Simulation summary

| Compound | Space group | Method | Result |
|---|---|---|---|
| Y$_8$PtCu$_2$ | C2/m, No. 12 | DFT (r2SCAN) | bulk modulus B$_0$ 55 GPa |
| PbEuI$_4$ | P2/m, No. 10 | r2SCAN+rVV10 | Eu-site μ$_{spin}$ magnitude (incl. SOC) 6.89 μ_B; total spin moment (SOC included) 6.97 μB per formula unit |
| Y$_2$ZnGa$_3$ | Pmm2, No. 25 | DFT (r2SCAN) | unscreened free-carrier plasma energy ħω_p 4.75 eV; smallest principal Drude plasma energy ħω_p 4.04 eV; ħω of the lowest plasmon 14.30 eV; −ε$_1$/ε$_2$ at 633 nm 0.02; opaque-surface solar absorptance α$_{sol}$ 45 %; luminous transmittance T$_{lum}$ for a 10 nm thin film 32 % |
| Rb$_3$CeU$_2$Se$_6$ | C2/m, No. 12 | r2SCAN+rVV10 | hull distance 0.0 meV per atom; atomization energy per atom 4.68 eV per atom; density 5.75 g/cm3; energy of formation including the spin-orbit interaction -1.735 eV per atom |
| Rb$_2$NaIrH$_6$ | Fm$\bar{3}$m, No. 225 | DFT (r2SCAN) | E$_{coh}$ with spin-orbit coupling 2.72 eV per atom |
| Tl5GaCl8 | F-43m | hybrid DFT (HSE06) | computed band gap 4.24 eV |
| RbCdRuCl$_6$ | C2, No. 5 | r2SCAN+rVV10 | m$_e$*[001] 8.4 m_0; m$_e$* along b 29 m_0 |
| Ni$_5$Pt$_4$Cu | C2/m, No. 12 | DFT (r2SCAN) | D(E$_F$) 0.89 per eV per atom |